DFT results

| Compound | Symmetry | System | Method | Remark | Ionization potential [eV] |
|---|---|---|---|---|---|
| Mg1 Pb1 S1 Se1 | #187 | (11-20) face, 6.0 Å thick | r2SCAN meta-GGA | - | 5.11 |
| AlB3As4 | R3m | (11-20) surface, 8.7 Å film | DFT-LDA | - | 5.18 |
| Cu1 Gd1 S2 | #14 | (100) face, 12.5 Å thick | HSE06 hybrid DFT | - | 4.96 |
| InGa3Se3S | - | neutral Ga-on-In antisite in a sheet, 32-atom cell | r2SCAN meta-GGA | - | 6.13 |
| In3GaAsSb3 | R3m | (11-20) surface, 6.7 Å film | r²SCAN+D3(BJ) | - | 4.88 |
| Cd1 Pb3 S1 Se3 | - | Se_S^{×} in a sheet, 32-atom simulation cell | DFT (PBEsol) | doubtful | 4.51 |
| In3 N5 Sc2 | #160 | (11-20) face, 7.0 Å thick | optPBE-vdW | - | 4.72 |
| Cd1 Se1 Te4 Zn4 | #44 | (100) face, 8.6 Å thick | HSEsol | - | 5.91 |
| BaSbSe2F | P21/c | sheet, 1 layer | rev-vdW-DF2 | - | 5.66 |
| MgCuP | F-43m | (110) surface, 10.2 Å film | r2SCAN meta-GGA | - | 3.78 |
| Sb1 Si1 Te3 | #148 | 2D sheet, 2-layer slab | vdW-DF2 | - | 4.90 |
| In2 S4 Te1 | #87 | (100) face, 14.5 Å thick | HISS+SOC | - | 7.09 |
| Rb3Mn2Br7 | I4/mmm | (001) surface, 13.6 Å film | r²SCAN+rVV10 | not the ground state | 4.53 |
| Ga3 N1 P2 | #44 | (010) face, 5.5 Å thick | PBEsol+D3(BJ) | - | 5.55 |
| Ga4 N3 P1 | - | thin (11-20)-oriented layer, approximately 8 Å thick, indexed in the ordered unit cell, with As on the outermost P sites | HSE12 | - | 5.32 |
| Mg3 Se2 Te1 | #9 | (010) face, 13.0 Å thick | r2SCAN meta-GGA | - | 6.33 |